DFT results

Ar(110) [Fm-3m] on a Zn2SnO4(100) [Imma] [spinel (110)] substrate
functional: r²SCAN+rVV10 with HSE06 band edges
valence-band offset (Ar minus Zn2SnO4): -4.11 eV
conduction-band offset (Ar minus Zn2SnO4): 3.48 eV

SnWO4(010) [Pnna] on a HfO2(210) [Pca21] substrate
functional: r²SCAN+rVV10 with HSE06 band edges
valence-band offset (SnWO4 minus HfO2): 2.17 eV
conduction-band offset (SnWO4 minus HfO2): -2.09 eV